Computed values

r²SCAN predicts that calcium magnesium tungsten oxide (CaMg2WO6) in R3, #146 (remark: signs depend on the cell's orientation) has an ionic Pockels tensor component r33^ion of -6.28 pm/V, an ionic Pockels tensor component r22^ion of 1.70 pm/V, an ionic Pockels tensor component r13^ion of -0.93 pm/V, an ionic Pockels tensor component r51^ion of -0.67 pm/V, an ionic Pockels tensor component r11^ion of -0.51 pm/V and an ionic Pockels tensor component r41^ion of -0.20 pm/V.

HSE06 + SOC gives p-type transport in SrSb2O4 in C2/m, #12 a Seebeck coefficient at 600 K and a carrier concentration of 1e+18 cm⁻³ of 671 μV K⁻¹, a Seebeck coefficient at 600 K and a carrier concentration of 1e+19 cm⁻³ of 472 μV K⁻¹, a Seebeck coefficient at 600 K and a carrier concentration of 1e+20 cm⁻³ of 276 μV K⁻¹ and a Seebeck coefficient at 600 K and a carrier concentration of 1e+21 cm⁻³ of 114 μV K⁻¹.

r²SCAN gives walstromite (BaCa2Si3O9) (at 600 K) a median mean free path of heat-carrying phonons of 11 nm, a median group velocity of heat-carrying phonons of 2.9 km s⁻¹ and a median heat-carrier lifetime of 3.2 ps.

r²SCAN predicts that strontium gold fluoride (SrAuF4) in I4/mcm, #140 (at 300 K) has a cubic force at classical thermal amplitudes (% of harmonic) of 24, a percentage of the inverse lifetime of heat-carrying phonons due to four-phonon collisions of 10 and a percentage of lattice thermal conductivity from wave-like tunnelling of 7.